Computed values

formula & symmetry & case & method & remark & result & observed \\
\hline
Nb$_{2}$Ti$_{3}$C$_{5}$ & R$\bar{3}$m, No. 166 & neutral carbon vacancy (site 3 of 3), 40-atom supercell, referenced to the pure elements & BEEF-vdW & doubtful: it includes the strain energy of another functional's geometry & ΔE$_{f}$ 0.8 eV & - \\
NbSeI$_{3}$ & C2/c, No. 15 & - & r2SCAN+D3(BJ)-ATM & - & calculated widest gap in the density of states around E$_{F}$ 0.893 eV; calculated occupied-unoccupied gap 0.893 eV & - \\
(010)-oriented Sb$_{3}$Te$_{2}$Se$_{2}$ surface & C2/m, No. 12 & 10.7 Å thick film & HSE06 hybrid DFT & - & calculated electronic band gap 0.0 eV & - \\
ScTaO4 & Pmn21 & - & DFT (PBEsol) & - & bulk elastic modulus 112 GPa & - \\
Pd2Ni2GeTi & P4mm & - & r2SCAN meta-GGA & doubtful: the average over energy may be far from the value at the Fermi level itself, and can even change the other way & DOS near E$_{F}$ (about ±0.4 eV) 0.529 states/eV per atom & - \\
tetragonal platinum(II) sulfide & - & - & HSE06 hybrid DFT & - & calculated widest gap in the density of states around E$_{F}$ 1.690 eV; calculated occupied-unoccupied gap 1.690 eV & optical gap 0.8 eV (300 K, direct) \\
Hf$_{4}$SiP & P4/mcc, No. 124 & vanadium-on-hafnium substitution, 1/16 substitution & r2SCAN meta-GGA & - & energy of substitution 1.2 eV & - \\
(100)-oriented BaCaCuO$_{3}$ surface & C2/m, No. 12 & 18.6 Å thick film & r2SCAN+D3(BJ)-ATM & - & specific surface energy 0.7 J/m² & - \\
(001)-oriented Co$_{5}$Ni$_{2}$ surface & C2/m, No. 12 & 16.2 Å thick film & PET-OMat-S (machine-learned potential) & - & specific surface energy 2.6 J/m² & - \\
Ga$_{4}$P$_{3}$As & P222$_{1}$, No. 17 & tellurium-on-arsenic substitution, 1/4 substitution & HSE06 hybrid DFT & doubtful: it includes the strain energy of another functional's geometry & energy of substitution 1.7 eV & - \\
Sn$_{5}$Te$_{6}$ & C2/m, No. 12 & indium-on-tin substitution (site 1 of 3), 1/15 substitution & r2SCAN+rVV10 & - & energy of substitution -0.4 eV & - \\
Ga5N2As2Sb & R3m & (11-20) surface, 3.7 Å film & r2SCAN+D3(BJ) & - & ionization potential (IP) 5.5 eV & - \\
Mg3Cd5S6Se2 & Cm & neutral S vacancy (site 6 of 6), 32-atom cell, from the pure elements & DFT (PBEsol) & - & ΔE$_{f}$ 3.3 eV & - \\
Mo4As3P & Pm & - & OFR2 & doubtful: the average over energy may be far from the value at the Fermi level itself, and can even change the other way & DOS near E$_{F}$ (about ±0.4 eV) 0.639 states/eV per atom & - \\
Ti6GaSn2 & P31m & - & r2SCAN meta-GGA & - & lattice parameter a 7.264 Å; unit-cell edge length c 3.575 Å & - \\
TaNbN$_{2}$ & Imm2, No. 44 & - & SevenNet-l3i5 (machine-learned potential) & - & atomic volume 11 Å3/atom & - \\
(100)-oriented WRh$_{2}$Cu surface & I4/mmm, No. 139 & 3.9 Å thick film & WC & - & DOS near E$_{F}$ (about ±0.2 eV) 1.179 states/eV per atom & - \\
(100)-oriented Sr$_{5}$N$_{2}$Se$_{2}$ surface & C2/m, No. 12 & 11.5 Å thick film & HSE06 hybrid DFT & - & conduction band minimum below the vacuum level 2.1 eV & - \\
CaAg$_{2}$Ga$_{2}$ & P4/nmm, No. 129 & - & DFT (PBEsol) & - & DOS near E$_{F}$ (about ±0.4 eV) 0.441 states/eV per atom & - \\
Mg15Bi & P-6m2 & Li substituting for Mg (site 2 of 5), 1 in 30 & DFT (PBEsol) & - & DOS near E$_{F}$ (about ±0.4 eV) 0.436 states/eV per atom & - \\
(0001)-oriented Co$_{2}$Si$_{3}$ surface & P$\bar{3}$m1, No. 164 & 4.6 Å thick film & SevenNet-l3i5 (machine-learned potential) & - & specific surface energy 1.1 J/m² & - \\
Sn3Ge5S3Te5 & Pm & Sb substituting for Te (site 2 of 5), 20% Sb & DFT-LDA & - & calculated occupied-unoccupied gap 0.000 eV & - \\
stannite-type silver zinc tin sulfide & - & - & vdW-DF3-opt1 & - & calculated occupied-unoccupied gap 0.169 eV & - \\
CoPt2Cu & P4/mmm & (110) surface, 7.6 Å film & DFT (PBEsol) & - & magnetization M 0.7 Bohr magnetons per atom & - \\
(100)-oriented NiCu$_{2}$Al surface & I$\bar{4}$m2, No. 119 & 5.4 Å thick film & DFT (PBEsol) & - & specific surface energy 2.0 J/m² & - \\
(311)-oriented Y$_{3}$Al surface & Pm$\bar{3}$m, No. 221 & 8.5 Å thick film & DFT (PBEsol) & - & E$_{vac}$ − E$_{F}$ 3.2 eV & - \\
CdHg$_{2}$ZnS$_{4}$ & R3m, No. 160 & neutral sulfur vacancy (next to 1 Hg and 3 Zn), 32-atom supercell, referenced to the pure elements & rMS-RPBEl & doubtful: it includes the strain energy of another functional's geometry & ΔE$_{f}$ 1.5 eV & - \\
Sr$_{7}$TaO$_{8}$ & I4/mmm, No. 139 & large pair separation & r2SCAN meta-GGA & doubtful: it includes the strain energy of another functional's geometry & E(pair) − E(isolated defects) -1.861 eV & - \\
Cs2TlVSe4 & I-42m & - & HSE06 hybrid DFT & - & calculated widest gap in the density of states around E$_{F}$ 2.582 eV; calculated occupied-unoccupied gap 2.582 eV & - \\
WPO$_{5}$ & C2/c, No. 15 & antimony-on-phosphorus substitution, 1/4 substitution & DFT (PBEsol) & - & energy of substitution 3.0 eV & - \\
(110)-oriented CrZn$_{4}$ surface & I4/m, No. 87 & 4.2 Å thick film & DFT (PBEsol) & - & E$_{vac}$ − E$_{F}$ 4.1 eV & - \\
(11$\bar{2}$0)-oriented NaBeP surface & P$\bar{6}$m2, No. 187 & 14.6 Å thick film & MACE-MPA-0 (machine-learned potential) & - & specific surface energy 1.0 J/m² & - \\